First-principles data

crystal  space group  system  functional  remark  E_vac − EF [eV]
Y5Bi4S  I4/m  (110) surface, 20.4 Å film  HSEsol  -  3.80
PbSe2 (lead diselenide)  I4/mcm  (100)-oriented surface, 6.4 Å film  PBEsol  -  4.87
NbPtGe  Pnma  (010) surface, 7.9 Å film  v2-sregTM  -  4.48
SrCa2Mg2Ga2  R-3m  (11-20) surface, 7.3 Å film  r²SCAN+SOC  -  3.23
Ta2NbW5 intermetallic  I4/mmm  (100)-oriented surface, 4.5 Å film  HSE06  -  4.72
Y2RuF2  I4/mmm  (100) surface, 5.2 Å film  vdW-DF-C09  -  2.63
CaPtCuGa2 intermetallic  P4/nmm  (100)-oriented surface, 8.5 Å film  HSE06  -  3.92
(110) half-Heusler HfRhAs surface  F-43m  8.5 Å film  r²SCAN+SOC  -  3.90
Ta5Mo2 intermetallic  R-3m  (0001)-oriented surface, 19.5 Å film  PBEsol  -  3.71
Ni2CuIn intermetallic  I-4m2  (100)-oriented surface, 9.3 Å film  BLYP  -  4.17
zirconium niobium carbide ZrNb2C2  Immm  (100)-oriented surface, 4.8 Å film  r²SCAN  -  3.43
Nb2MoZn  P4/mmm  (110) surface, 4.6 Å film  HSE06  -  4.68
BaPtZn intermetallic  P6_3/mmc  (11-20)-oriented surface, 4.4 Å film  optB88-vdW  doubtful  1.62
(100) C1 Hf2 N2 Nb1 surface  I4mm  9.5 Å film  rev-vdW-DF2  -  3.67
(311) Cu3Au-type PtNi3 surface  -  6.5 Å film  WC  -  4.68
titanium vanadium telluride Ti3VTe8  R-3m  nanosheet, 2 layers  r²SCAN+D3(BJ)  -  5.08
Rh4Pt5Zn intermetallic  P4/mmm  (101)-oriented surface, 8.1 Å film  HISS  -  4.72
CoSn intermetallic  P6_3/mmc  (10-10)-oriented surface, 13.3 Å film  LDA  -  4.54
yttrium zirconium arsenide Y2ZrAs3  I4/mmm  (001)-oriented surface, 16.8 Å film  mBEEF  -  3.29
Au3In2Bi2 intermetallic  C2/m  (001)-oriented surface, 11.5 Å film  PBEsol  -  3.86
YCu2Zn  Pnma  (100) surface, 10.2 Å film  MVS  -  4.08
magnesium iridium silicide Mg2Ir2Si  P4/mbm  (100)-oriented surface, 12.2 Å film  TM  -  4.05
(110) ordered Mg0.2Zn0.8Rh surface  P4/mmm  4.2 Å film  HISS  -  4.65
Ti3In3Al2 intermetallic  P-62m  (10-10)-oriented surface, 19.2 Å film  r²SCAN  -  3.92